When luzonite (Cu3AsS4) (uniaxially strained by +2% along [100]) is calculated with BEEF-vdW, the N(E) within ~0.2 eV of E_F is 0.117 states/eV per atom. When Pb3GeSn2 [P3m1, #156] is calculated with LAK, the N(E) within ~0.2 eV of E_F is 0.206 states/eV per atom. When WVC [P-3m1, #164] is calculated with HSE06 hybrid DFT, the N(E) within ~0.2 eV of E_F is 0.360 states/eV per atom. When TaAl [P4/nmm, #129] (with the lattice vectors of WAl) is calculated with WC, the N(E) within ~0.2 eV of E_F is 0.740 states/eV per atom and the ⟨v_F⟩ is 4.562 10⁵ m/s. When PdNiSn4 [P4/mmm] is calculated with r2SCAN meta-GGA, the N(E) within ~0.2 eV of E_F is 0.393 states/eV per atom, the intraband plasma frequency ω_p (isotropic average) is 6.141 eV, the free-carrier plasma energy in the ab plane is 6.187 eV, the c-axis unscreened plasma energy is 6.047 eV, the direction-averaged ρλ is 12.33 10⁻¹⁶ Ω m² and the ρλ figure of merit for basal-plane transport is 12.31 10⁻¹⁶ Ω m². When Mn3AsTe4 [I-42m, #121] is calculated with DFT (PBEsol) (remark: not the ground state), the N(E) within ~0.2 eV of E_F is 0.792 states/eV per atom, the spin polarization near the Fermi level is -60.59 % and the largest on-site spin moment is 4.220 μ_B. When Ba2As [I4/mmm, #139] is calculated with DFT (PBEsol), the N(E) within ~0.2 eV of E_F is 0.619 states/eV per atom. We ran optB88-vdW on Ni3Sn [P63/mmc] (+0.8% biaxial strain in the (0001) plane) and found that its N(E) within ~0.2 eV of E_F is 0.634 states/eV per atom, its energy relative to the unstrained structure is 1.430 meV atom⁻¹ and its direction-averaged in-plane stress σ_ip (positive for tension) is 2.169 GPa.